Simulation summary

formula & space group & system & theory & result \\
\hline
FeBe3 & Pm-3m & double counting: fixed, kelvin: 600 & PBEsol+DMFT at 600 K with a fixed double counting & DMFT magnetic-ion character of the band-edge states (lesser of the two edge values, 0 if there is no gap or a broad band defines it) 0.0 % \\
Mn2C & Pnnm & double counting: fixed, kelvin: 600 & PBEsol+DMFT at 600 K with a fixed double counting & DMFT magnetic-ion character of the band-edge states (lesser of the two edge values, 0 if there is no gap or a broad band defines it) 0.0 % \\
cubic manganese(II) orthogermanate & Fd-3m, No. 227 & double counting: following, kelvin: 600 & PBEsol+DMFT at 600 K & DMFT magnetic-ion character of the band-edge states (lesser of the two edge values, 0 if there is no gap or a broad band defines it) 0.0 %; average long-lived magnetic moment of the Mn atoms from DMFT 4.8 μ_B \\
rhombohedral NiLiH2 & R-3m, No. 166 & double counting: fixed, kelvin: 600 & PBEsol+DMFT at 600 K with a fixed double counting & DMFT magnetic-ion character of the band-edge states (lesser of the two edge values, 0 if there is no gap or a broad band defines it) 0.0 % \\